Calculated properties

amorphous In-Ga-Zn oxide (In:Ga:Zn = 1:3:2), Zn atom (with a share of the trapped electrons; neighbours O at 1.94 and 1.97 Å; nearest metal Ga at 2.49 Å; 1.16 Å from the defect) at an O vacancy with one H 3.6 Å away (charge -1; as H on metal; the missing O was bonded to 1 Ga and 3 Zn; the metals nearest to the vacant site are Zn at 1.2 Å, Ga at 1.6 Å, Zn at 2.4 Å, Ga at 3.0 Å and Ga at 3.5 Å) / r2SCAN (remark: such values missed their lab check; a learned potential made the glass; metals trap two of the electrons, and in HSE06 such forms are almost never as stable as charge +1) / ⁶⁷Zn quadrupole coupling constant (C_Q) 42.4 MHz / EFG asymmetry parameter η 0.40
VN (space group P-6m2), Si migration by the vacancy mechanism, on V's site, paired with a vacancy of V / HSE06 on r2SCAN geometries (remark: not checked against measurements; a structure wasn't relaxed in its final electronic state; a hybrid on so coarse a k-mesh is unreliable in a metal; activation energies built on it missed their lab check) / activation energy for migration within the (001) plane 2.49 eV
Nb3B4 (space group Immm), (110) top surface, current in that plane and perpendicular to [1-10], single crystal with fully diffuse surfaces / r2SCAN + a Boltzmann size-effect model (remark: not checked against measurements; its bulk resistivity comes from a calculation that missed its lab check) / electrical resistivity as a 5 nm thin film at 295 K 21.9 micro-ohm cm / electrical resistivity as a 10 nm thin film at 295 K 16.9 micro-ohm cm / electrical resistivity as a 20 nm thin film at 295 K 14.1 micro-ohm cm
reaction Mo((CH3)3CN)2(N(CH3)2)2* → Mo((CH3)3CN)(N(CH3)2)2* + (CH3)3CN* on Mo(321) precovered with 1.8 (CH3)3CN per nm², 1.67 nm² cell / optB88-vdW//rev-vdW-DF2 (remark: the same calculation in rev-vdW-DF2 missed its lab check on clean surfaces' barriers) / transition-state level on the energy profile, with the gas-phase reactant as zero -3.32 eV
amorphous indium gallium zinc oxide with an atomic ratio of In:Ga:Zn = 2:1:1, O atom (bonded to 2 In, 1 Ga and 1 Zn; 2.78 Å from the defect) at an O vacancy holding one H (charge -1; as H on metal; the missing O was bonded to 1 Ga and 2 Zn; nearest metals Zn at 1.6 Å, Ga at 1.6 Å, Zn at 2.6 Å, Zn at 2.7 Å and Zn at 3.4 Å) / r2SCAN (remark: not checked against measurements; a learned potential made the glass; it may ionize in a larger cell; metals trap two of the electrons, and in HSE06 such forms are almost never as stable as charge +1; without the cell's charged background, about 0.2 eV higher per unit of positive charge; with the core hole its sign may differ) / O 1s binding energy shift in the initial-state approximation, relative to the O mean in the pristine film -0.42 eV / initial-state ΔBE(O 1s) vs. the same atom without the defect -0.22 eV
Al7BN8 (space group Cm), indium replacing boron, an ordered alloy / DD-RSH-CAM (remark: a charge may not be stable; the carriers may be the host's own) / transition level (2-/4-) above Ev 5.79 eV / transition level (2-/4-) below Ec 0.10 eV
intermediate for Ge-O bond breaking in wet etching of GeO2 by aqueous OH⁻ (cluster model Ge(OH)3-OGe(OH)3), 2 further explicit waters, etchant at 1 mol/L, associative path; at this point: adduct / B3LYP-D4/C-PCM / Ge-O bond distance (bond to the leaving group) 1.920 Å
a shorted capacitor of polar (Pca21) HfO2 (001) between Mo(110) electrodes, 8 cation planes thick, bcc Mo strained to fit the film, abrupt single-domain model, polarization counted from cubic fluorite, with 1/2 O removed for each outermost cation at its top interface, at the bottom electrode / PBEsol with a finer k-mesh on r2SCAN+rVV10 geometries (remark: the same calculation in r2SCAN+rVV10 missed its lab check; includes any change in the interface's bonding) / switching-induced shift of the electron injection barrier (P away from minus toward the electrode) -0.66 eV
hydroxylated (0001) surface of wurtzite ZnO with 5.6 bridging OH groups per nm², O atom (bonded to H and C, and to Zn of the surface; accepting an H bond from O, donating an H bond to O) of intact adsorbed acetylacetone (enol), coverage 0.92 per nm² / r2SCAN+rVV10 (remark: the slab has an unscreened polarization field; at best metastable, as a reacted form is lower; a bond of the surface opens) / bonded O–H distance 1.01 Å / bonded O–C distance 1.49 Å / bond length between adsorbate O and surface Zn 2.08 Å / H···A contact length of the accepted hydrogen bond (D = O) 1.98 Å / hydrogen-bond distance from the donated H to the O acceptor 1.60 Å / perpendicular height above the outermost heavy atom of the adsorbate-free substrate 0.6 Å
amorphous indium gallium zinc oxide with an atomic ratio of In:Ga:Zn = 2:3:1, O atom (bonded to 1 In, 2 Ga and 1 Zn; 2.79 Å from the defect) at interstitial H (charge -1; as H on metal; nearest metals Ga at 1.7 Å, In at 1.9 Å, Ga at 2.8 Å, Ga at 3.0 Å and Ga at 3.0 Å) / LAK on r2SCAN geometries (remark: such values missed their lab check; a learned potential made the glass; usually not the lowest form at this charge) / ¹⁷O quadrupole coupling constant (C_Q) 3.27 MHz
a-InGaO (In:Ga = 1:2), O atom (bonded to 1 In and 3 Ga; to 1 In and 2 Ga without the defect; 3.87 Å from the defect) at an O vacancy (charge 0; the missing O was bonded to 1 In and 2 Ga; nearest metals In at 1.6 Å, Ga at 1.7 Å, Ga at 2.4 Å, Ga at 3.2 Å and Ga at 3.7 Å) / r2SCAN (remark: such values missed their lab check; a learned potential made the glass) / ¹⁷O quadrupole coupling constant (C_Q) 2.63 MHz / EFG asymmetry parameter η 0.41
(CH3)3CNH2 adsorbed on Ru(0001) precovered with 1.3 cod per nm², 1.59 nm² cell, cod: 1,5-cyclooctadiene / rev-vdW-DF2 (remark: this method missed its lab check on clean surfaces; the clean surface's cell may differ in width) / adsorption energy penalty vs. the clean surface (positive = weaker binding) 0.20 eV
a-InZnO (In:Zn = 1:2), O atom (neighbours Zn at 1.97 Å (which has 4 O), Zn at 1.98 Å (4 O), In at 2.10 Å (6 O), In at 2.27 Å (6 O)), defect-free, quenched sample 5, 1 eV broadening, energy scale calibrated to ZnO's measured peak / r2SCAN with half a core hole (remark: not checked against measurements; a learned potential made the glass) / O K-edge σ_abs at peak 1 of 2 0.95 Mb / oxygen K-edge photoabsorption cross section at peak 2 of 2 1.07 Mb
wurtzite aluminum nitride, zirconium replacing aluminum, charge -1, spin 1, about C3v symmetry, nucleus: Al with 4 N at 1.85 to 1.92 Å, 3.35 Å from the atom with the most spin, mean of 3 alike / PBEsol on HSE06 geometries (remark: the isotropic part lacks core polarization) / ²⁷Al Fermi contact coupling A_iso 4.67 MHz / ²⁷Al anisotropic hyperfine constant b (A∥ = a + 2b) 0.26 MHz
α-quartz SiO2 (space group P3221), C on Si's site next to interstitial Na, in its lowest form at each charge / HSE06 (remark: the pair may not be bound; the supercell may bias an open shell's anisotropy; not checked against measurements) / change in defect formation energy at -1.5% volumetric strain under hydrostatic deformation, charge state +2, Fermi level at the VBM -10 meV / change in defect formation energy at +1.5% volumetric strain under hydrostatic deformation, charge state +2, Fermi level at the VBM 25 meV / change in defect formation energy at +2% biaxial strain in the (001) plane for charge state +2, with the Fermi level at the VBM 81 meV / formation enthalpy change of the defect in charge state +2 with uniaxial loading along [100] to -1% strain, preferred orientation, Fermi energy at the valence-band edge -72 meV / formation enthalpy change of the defect in charge state +2 with uniaxial loading along [100] to +1% strain, preferred orientation, Fermi energy at the valence-band edge -23 meV
reaction Mo(N(CH3)2)4* → Mo(N(CH3)2)3* + N(CH3)2* on Si-terminated tetragonal MoSi2(112) precovered with 4.8 CH3 per nm², 1.65 nm² cell / optB88-vdW//rev-vdW-DF2 (remark: the same calculation in rev-vdW-DF2 missed its lab check on clean surfaces' barriers; the surface itself rearranges; the layer rearranges into a higher form than its reference, and a lower one may exist; DFT didn't follow the whole path) / activation energy (Ea) relative to the adsorbed reactant state 2.29 eV / transition-state level on the energy profile, with the gas-phase reactant as zero 1.27 eV
a-InGaO (In:Ga = 3:1), O atom (bonded to 4 In; 2.63 Å from the defect) at an O vacancy holding two H (charge +2; as one H on metal and a hydroxyl; the missing O was bonded to 3 In and 1 Ga; nearest metals In at 2.1 Å, Ga at 2.2 Å, In at 2.2 Å, In at 2.5 Å and In at 3.4 Å) / r2SCAN (remark: not checked against measurements; a learned potential made the glass; without the cell's charged background, about 0.2 eV higher per unit of positive charge; with the core hole its sign may differ) / O 1s binding energy shift in the initial-state approximation, relative to the O mean in the pristine film 0.23 eV / initial-state ΔBE(O 1s) vs. the same atom without the defect 0.16 eV
the first intermediate in the aqueous cleavage of the Si-C bond of SiF3-CF3 (a cluster model of a low-k film, as made or after a plasma) by HF2⁻, 3 further explicit waters, etchant at 1 mol/L, associative path; at this point: adduct / B3LYP-D4/C-PCM / Si-C bond distance (bond to the leaving group) 1.971 Å
HZO (space group Pc), complex formed by lanthanum replacing zirconium and an oxygen monovacancy, on the O site with 1 Hf + 2 Zr neighbours at a mean 2.11 Å, net spin 1 μB at charge -2 and 0 μB at charge -3 / HSE06 (remark: one charge is never the lowest (negative U); such energies were too low in their lab check) / vertical photoionization energy for electron emission from charge state -3 1.25 eV
Si0.5Ge0.5(100)-(2×1):Cl (one Cl per dimer atom), etch step (*Si)SiCl3 + HCl(g) → *SiH + SiCl4(g) (HCl breaking the last Si-Si back bond; once the site has reacted with 2 HCl), at the Si that starts bonded to Cl at 2.04, Cl at 2.04, Cl at 2.04 and Si at 2.38 Å, whose 2.38 Å bond breaks, 1.22 nm² cell / r2SCAN+rVV10 (remark: includes the strain of a crowded layer; its k-points omit Γ, so the gap may be too wide; may include the relief of strain in an etched pit; one random arrangement of the alloy) / vacuum-referenced energy of the slab's highest occupied state after reaction and desorption of any volatile product -6.28 eV / position of the slab's lowest empty electronic level after the step and loss of any gaseous product (vacuum level set to zero) -4.62 eV
ditungsten carbide (space group P-31m), manganese diffusing by the vacancy mechanism, on W's site, paired with a vacancy of W / r2SCAN (remark: not checked against measurements; a lower path may be missing; activation energies built on it missed their lab check) / diffusion barrier along [001] 2.74 eV / upper limit on the migration energy for diffusion in all three dimensions 2.94 eV / energy of the highest solute–vacancy exchange transition state above the lowest-energy solute–vacancy pair 1.39 eV
amorphous In2O3, O atom (bonded to 4 In at 2.17 to 2.30 Å), defect-free, quenched sample 5 / LAK on r2SCAN geometries (remark: such values missed their lab check; a learned potential made the glass) / ¹⁷O quadrupole coupling constant (C_Q) 1.88 MHz
amorphous In-Ga oxide (In:Ga = 1:5), O atom (bonded to 1 In and 2 Ga; 3.95 Å from the defect) at interstitial H (charge -1; as a hydroxyl; nearest metals Ga at 2.5 Å, Ga at 2.6 Å, Ga at 2.8 Å, Ga at 3.0 Å and Ga at 3.2 Å) / r2SCAN (remark: not checked against measurements; a learned potential made the glass; metals trap two of the electrons, and in HSE06 such forms are almost never as stable as charge +1; includes a lasting rearrangement of the glass; without the cell's charged background, about 0.2 eV higher per unit of positive charge; with the core hole its sign may differ) / O 1s binding energy shift in the initial-state approximation, relative to the O mean in the pristine film 0.39 eV / initial-state ΔBE(O 1s) vs. the same atom without the defect 0.03 eV
gaseous Ga(iPr)2, name: diisopropylgallium / G0W0@ωB97X-D3(BJ)//ωB97X-D3(BJ) (remark: not checked against measurements) / vertical ionization energy from occupied level 7 (counted from the HOMO, degenerate levels as one) 12.2 eV / vertical ionization energy from occupied level 8 (counted from the HOMO, degenerate levels as one) 13.6 eV / vertical ionization energy from occupied level 9 (counted from the HOMO, degenerate levels as one) 14.0 eV / vertical ionization energy from occupied level 10 (counted from the HOMO, degenerate levels as one) 14.7 eV / vertical ionization energy from occupied level 11 (counted from the HOMO, degenerate levels as one) 15.3 eV / vertical ionization energy from occupied level 12 (counted from the HOMO, degenerate levels as one) 18.7 eV